First-principles data

r2SCAN+rVV10 run on MgCuAl2 (Cmcm) finished: density of states within about 0.4 eV of the Fermi energy = 0.248 states/eV per atom
LDA run on Pd12In3Pb (Im-3m) finished: ΔHf = -0.41 eV per atom
PBE run on VSn3O8 (Immm) finished: ρ_calc = 6.176 g/cm3, nearest-neighbor distance averaged over all atoms = 2.004 Å, a = 6.377 Å, b = 6.714 Å, lattice constant c = 6.720 Å, V–neighbour distance averaged over the 6 closest atoms = 1.972 Å
optB88-vdW run on Ga7FeSe8 (P3m1, #156), close pair (remark: doubtful: the moment doesn't fit the electron count, so bands are partly filled on this k-mesh) finished: total magnetic moment per cell = 6.123 μ_B, maximum local spin moment = 2.672 μ_B
PBEsol run on GeC3 (P-4m2, #115) finished: a = 2.837 Å, lattice constant c = 4.229 Å
WC run on ScSn3 (P63/mmc), Lu substituting for Sc, 16.7% Lu finished: density of states within about 0.4 eV of the Fermi energy = 0.577 states/eV per atom
PET-OMat-S (machine-learned potential) run on TiSe (titanium monoselenide) (P63/mmc, #194), (10-10)-oriented surface, 11.6 Å film finished: specific surface energy = 0.65 J m⁻²
HSE06 run on InAlP2 (R3m, #160), (11-20)-oriented surface, 4.0 Å film finished: theoretical minimum direct band gap = 2.941 eV [experiment: Al0.5In0.5P (alloy, F-43m): smallest direct gap = 2.61 eV (film, 6e+17 carriers per cm³, p-type cladding layer in laser structure, photoreflectance)]